[RPBE ΔSCF on r²SCAN+rVV10 geometries] adsorbate-free Co(0001), surface Co atom (bonded to 9 Co, and to Cl of the adsorbate; 0.1 Å above the adsorbate-free surface's top heavy atom; one of 4 alike) beside intact adsorbed HfCl4, adsorbed at an areal density of 1.19/nm² (remark: its lab check passed, but had no case like this; about the mean of a spin-split line): Co 2p3/2 relative binding energy (substrate line set to zero) = -0.21 eV